When La5Y3O8H8 in P-4m2 is calculated with LDA (remark: doubtful: it includes the strain energy of another functional's geometry), the energy relative to the composition-weighted average of LaOH and YOH in their P4/nmm forms is 18.09 meV per atom.